Calculated properties

compound; symmetry; system; method; volume [Å³ per atom]
Ga2Al5As2Sb5; R3m, No. 160; uniaxially strained by +1.2% along [0001]; Hartree-Fock; 29